DFT results

B11 CuTi(110) surface, slab: large by r²SCAN => Cl adsorption energy (r2SCAN) -2.515 eV
SnGa4Sb2Se (I-4) by HSE => calculated min. direct gap 0.50 eV, calculated energy gap including spin-orbit interaction 0.30 eV
In4CdAs4Se (R3m), Mg interstitial (Mg_i) by a hydrogen-like model (on r2SCAN+rVV10's band mass) (remark: a hydrogen-like estimate) => donor depth below E_c 0.00 eV, energy separation between the deepest defect level and the nearest band edge 0.02 eV
SnHgCu2Te2Se2 (C2) by the study of doping limits (r2SCAN, against HSE06's band edges) => n-type doping limit (E_CBM − E_F) -0.10 eV, p-type doping limit above the VBM 0.00 eV